Computed values

rock salt-structured HfN(110)–Au(001) interface; r2SCAN+rVV10; reversible work per unit area to separate the interface into two free surfaces: 2.98 J/m²; min(W_sep, 2γ_metal): 2.79 J/m²; contact angle θ: 0 deg; interface distance d_int: 2.23 Å
CaMg5Sb4 [P-3m1]; r²SCAN; magnetic moment: 0.00 μB/atom
PdTe(10-10) [P63/mmc]/GeSe(100) [Pnma] contact; r2SCAN+rVV10 with HSE06 band edges (remark: this method failed a lab check: a barrier's change between two metals on one substrate); Schottky barrier Φn: 1.06 eV; Schottky barrier Φp: 0.274 eV
monolayer GaSe/Zr(0001); r2SCAN+rVV10 (remark: the sheet didn't stay whole); unrelaxed interfacial cleavage energy: 4.46 J/m²; vertical distance between the monolayer and the surface: 2.21 Å; contact work function: 4.33 eV; vacuum level (VL) shift due to the added sheet: 0.813 eV